Calculated properties

NH2 adsorbate on Ge(111) with a complete Ge–Cl termination layer, adsorbed as the whole molecule, 0.80 per square nanometre | HSE06-D3//r²SCAN+rVV10 (remark: not checked against measurements; distant slab atoms move, so it may depend on the cell's size) | adsorption energy (negative if bound) -0.91 eV
lanthanum-doped HfO2 in the polar Pca2_1 phase, La on 6.25% of cation sites with compensating V_O on 1.56% of O sites, 0% biaxially strained (001) film, disorder represented by a single Hf30La2O63 SQS, concerted polarization flip, polar and spacer layers exchanging roles | r²SCAN+rVV10 (remark: this method missed its lab check; real films switch at far lower fields) | Ec (intrinsic, max. path slope, forward) 20.2 MV/cm | intrinsic coercive field for backward switching, from the steepest slope of the energy path 8.5 MV/cm
a-GaZnO (Ga:Zn = 1:1), 90 O atoms, undefected host, quenched structure no. 8 | r²SCAN (remark: not checked against measurements; a learned potential made the glass) | initial-state contribution to the oxygen 1s binding-energy shift, averaged over the 33 sites bonded to 2 gallium and 1 zinc atoms and referenced to the average of all oxygen sites 0.02 eV | initial-state contribution to the oxygen 1s binding-energy shift, averaged over the 12 sites bonded to 2 gallium and 2 zinc atoms and referenced to the average of all oxygen sites 0.09 eV | average initial-state chemical shift in O 1s binding energy for the 7 sites that are 3-fold coordinated by gallium, referenced to the mean over all oxygen sites 0.36 eV | initial-state contribution to the oxygen 1s binding-energy shift, averaged over the 12 sites bonded to 1 gallium and 2 zinc atoms and referenced to the average of all oxygen sites -0.43 eV | initial-state contribution to the oxygen 1s binding-energy shift, averaged over the 19 sites bonded to 1 gallium and 3 zinc atoms and referenced to the average of all oxygen sites 0.14 eV
unpassivated clean GaAs(110) surface, reaction Ga(CH3)3(g) → Ga(CH3)2* + CH3* (dissociative adsorption; Ga(CH3)2 goes to the As atom and CH3 to the Ga atom) at two top atoms that face each other across a trough (bare Ga and bare As), A = 1.35 nm² per surface cell | r²SCAN+rVV10 | product-state bond length of the newly formed Ga–As bond 2.49 angstrom | product-state bond length of the newly formed C–Ga bond 2.02 angstrom